Computed values

## η-Ta<sub>2</sub>N<sub>3</sub>, CB electrons
HSE06 with spin–orbit coupling results
Seebeck coefficient at 300 K (doping 1e+18 per cm³): 6 μV/K
Seebeck coefficient at 300 K (doping 1e+19 per cm³): 6 μV/K
Seebeck coefficient at 300 K (doping 1e+20 per cm³): 6 μV/K
Seebeck coefficient at 300 K (doping 1e+21 per cm³): 8 μV/K

## BaRh<sub>2</sub>F<sub>12</sub> in P-1
r2SCAN+rVV10 results
spontaneous polarisation: 0.0 μC/cm²

## Rb<sub>4</sub>Mg<sub>3</sub>H<sub>10</sub> in Cmce
r²SCAN results
rms displacement at 298 K (Rb, a): 0.135 Å
rms displacement at 298 K (Rb, b): 0.139 Å
rms displacement at 298 K (Rb, c): 0.161 Å
rms displacement at 298 K (Mg, a): 0.115 Å
rms displacement at 298 K (Mg, b): 0.116 Å
rms displacement at 298 K (Mg, c): 0.110 Å

## VSiO(PO<sub>4</sub>)<sub>2</sub> in P4/ncc, temp. 600 K
r2SCAN+U results
cubic forces at classical thermal displacements percent of harmonic: 18
four phonon percent of heat carrying phonons scattering: 22
tunnelling percent of conductivity: 31